{"formula": "polar orthorhombic (Pca21) HfO2 with La on 12.5% of the cation sites and compensating vacancies on 3.12% of the O sites, with the dopants filling adjacent cation planes in turn, normal to the polar phase's c axis", "case": "stress-free, Hf28La4O62 cell", "xc": "r2SCAN+rVV10", "remark": "the polar phase is strongly distorted", "density ρ [g/cm^3]": 9.888, "effective frequency of the polar lattice vibrations [1/cm]": 284}
{"formula": "reaction Si2Cl6* → 2 SiCl3* on Si-terminated PtSi(011) (axes b < a < c) precovered with 3.8 PF3 per nm²", "case": "supercell area of 1.58 nm²", "xc": "harmonic transition-state theory on rev-vdW-DF2", "remark": "this method missed its lab check on clean surfaces' barriers; the layer has a lower arrangement that the search missed; the surface itself rearranges; only an estimate, as no saddle converged; may be too fast, as any rise to the separated fragments isn't counted", "base-10 logarithm of the forward reaction rate constant in s⁻¹ at 200 °C": 0.2, "base-10 logarithm of the forward reaction rate constant in s⁻¹ at 300 °C": 2.1, "base-10 logarithm of the forward reaction rate constant in s⁻¹ at 400 °C": 3.5, "decadic logarithm of the reactive sticking coefficient at 300 °C in the absence of blocking by the layer": -11.2}
{"formula": "rhombohedral diantimony tritelluride", "sg": "R-3m, No. 166", "case": "cobalt interstitial (Co_i)", "xc": "r2SCAN+rVV10", "remark": "a lower state may be missing", "unpaired electron count at charge +1": 2}
{"formula": "InAl3P4", "sg": "P-43m", "case": "Mg on In's site, an ordered alloy, with the pure elements as reservoirs", "xc": "rev-vdW-DF2 with HSE06 band edges", "remark": "not checked against measurements", "energy of defect formation with the Fermi level at the gap centre [eV]": -0.37, "lowest-formation-energy charge state at midgap [e]": -1}
{"formula": "zinc-blende GaAs", "sg": "F-43m", "case": "Na on Ga's site, charge -2", "xc": "r2SCAN + T-matrix", "remark": "not checked against measurements; the defect's scattering is probably a little low; a charged defect's resonance can depend on the cell's size", "lowest resonant phonon-scattering frequency, sharp or broad, from the scattering phase shifts [THz]": 1.5}
{"formula": "hydroxyl-covered (0001) face of alpha-Al2O3 with 15.3 bridged OH groups/nm²", "case": "band of the Al-O stretch of OH bonded to two Al and Ru (one mode per cell) at the reacting site after the step O-H* + RuCp2 → O-Ru(C5H5)* + CpH, 1.4 nm² surface cell", "xc": "rev-vdW-DF2", "remark": "not checked against measurements; the product may have lower forms; less sure, as it couples to atoms that were held", "integrated IR absorption intensity per cell, polarised along the surface normal [km/mol]": 64}
{"formula": "α-cristobalite SiO2(101) with 4.9 single silanols per nm²", "case": "band of the rock of CH3 bonded to N (mixed with the antisymmetric deformation of CH3 bonded to N; the higher in wavenumber of 2 such; 3 modes per cell) at the reacting site after the step Al-O-H* + Hf(NMe2)4 → Al-O-Hf(NMe2)3* + HNMe2 (earlier: AlMe3 monomer binds at O-H and loses Me as CH4, then H2O replaces the grafted group's Me with OH, releasing CH4 (twice)), 1.6 nm² cell", "xc": "r2SCAN+rVV10", "remark": "the product may have lower forms", "weight of the assigned motion in the band [%]": 68}
{"formula": "inward migration of S at the TaSi2(10-12) surface with Si termination", "case": "S coverage 1.0 atoms/nm², from the most stable surface site to the most stable subsurface site up to 2.15 Å deep", "xc": "rev-vdW-DF2 + harmonic transition-state theory", "remark": "not checked against measurements; a lower route may have been missed", "common logarithm of the first-order rate constant (s⁻¹) at 200 °C": -49.9, "common logarithm of the first-order rate constant (s⁻¹) at 300 °C": -39.0, "common logarithm of the first-order rate constant (s⁻¹) at 400 °C": -31.3}
{"formula": "β-Si3N4(0001) with 6.0 NH2 and 6.0 NH per nm²", "case": "band of the Hf-N stretch of N bonded to two C and Hf (mixed with the rock of CH3 bonded to N; one mode per cell) at the reacting site after the step N-H* + Hf(NMe2)4 → N-Hf(NMe2)3* + HNMe2, 1.5 nm² cell", "xc": "GGA-PBEsol", "remark": "not checked against measurements; the product may have lower forms; less sure, as it couples to atoms that were held; rough, from few k-points", "total in-plane IR intensity per cell (both components added) [km/mol]": 41}
{"formula": "bixbyite Dy2O3", "case": "Pb on Dy's site, on the 8a site with 6 O neighbours at a mean 2.28 Å", "xc": "DD-RSH-CAM", "remark": "spin-orbit coupling matters here, and is left out; the host's gap may be too wide; this method missed its lab check; 4f levels left out", "E(+1/−1) - E_VBM [eV]": 3.79, "E_CBM - E(+1/−1) [eV]": 2.94}
{"formula": "hydroxylated monoclinic HfO2 (-111) facet with 2.3 terminal OH and 2.3 μ-OH groups per nm²", "case": "C atom (bonded to 3 H and B; one of 2 alike) of intact adsorbed BMe3, coverage 0.76 × 10¹⁴ cm⁻²", "xc": "HSE06 ΔSCF on r2SCAN+rVV10 geometries", "remark": "its lab check passed, but had no case like this", "binding energy Eb of the carbon 1s level with respect to the vacuum level of the surface without adsorbates (calibrated to one measured line) [eV]": 287.94}
{"formula": "amorphous In-Ga-Zn-O (In:Ga:Zn = 2:1:2)", "case": "O atom (neighbours Zn at 1.95 Å (which has 4 O), Zn at 2.00 Å (4 O), Zn at 2.05 Å (5 O), In at 2.34 Å (5 O); 2.66 Å from the defect) at an O vacancy holding one H (charge -1; as H on metal; the missing O was bonded to 1 In, 1 Ga and 1 Zn; nearest metals Ga at 1.8 Å, Zn at 1.9 Å, Zn at 2.5 Å, In at 2.7 Å and Ga at 3.6 Å)", "xc": "HSE06 ΔSCF on r2SCAN geometries", "remark": "not checked against measurements; a learned potential made the glass; it may ionize in a larger cell; metals trap two of the electrons, and in HSE06 such forms are almost never as stable as charge +1; without the cell's charged background, about 0.2 eV higher per unit of positive charge", "ΔEB(O 1s) with respect to the pristine-film O average [eV]": -0.73}